DFT results

r²SCAN+U predicts that TlCu4F7 (space group Immm) has an intraband plasma frequency of 1.40 eV, a root-mean-square Fermi velocity of 1.54 ×10⁵ m/s, a ρ·λ of 43.9 ×10⁻¹⁶ Ω m², a minimum unscreened plasma frequency of 0.34 eV, a maximum Drude plasma frequency of 2.33 eV and a product of bulk resistivity and mean free path (ρ0λ) along the optimal axis of 16.0 ×10⁻¹⁶ Ω m². r2SCAN predicts that Sc4Co3Ir (space group Pmmm, #47) has an intraband plasma frequency of 3.10 eV, a root-mean-square Fermi velocity of 4.81 ×10⁵ m/s, a ρ·λ of 26.7 ×10⁻¹⁶ Ω m², a minimum unscreened plasma frequency of 2.68 eV, a maximum Drude plasma frequency of 3.29 eV and a product of bulk resistivity and mean free path (ρ0λ) along the optimal axis of 24.5 ×10⁻¹⁶ Ω m². r2SCAN gives Sc4MgGa3 (space group R-3m, #166) an intraband plasma frequency of 3.24 eV, a root-mean-square Fermi velocity of 3.91 ×10⁵ m/s, a ρ·λ of 20.5 ×10⁻¹⁶ Ω m², a minimum unscreened plasma frequency of 2.97 eV, a maximum Drude plasma frequency of 3.36 eV and a product of bulk resistivity and mean free path (ρ0λ) along the optimal axis of 18.9 ×10⁻¹⁶ Ω m². r2SCAN predicts that LaYNi2Ga2 (space group P-3m1) has an intraband plasma frequency of 4.14 eV, a root-mean-square Fermi velocity of 3.65 ×10⁵ m/s, a ρ·λ of 11.4 ×10⁻¹⁶ Ω m², a minimum unscreened plasma frequency of 3.26 eV, a maximum Drude plasma frequency of 4.52 eV and a product of bulk resistivity and mean free path (ρ0λ) along the optimal axis of 10.3 ×10⁻¹⁶ Ω m².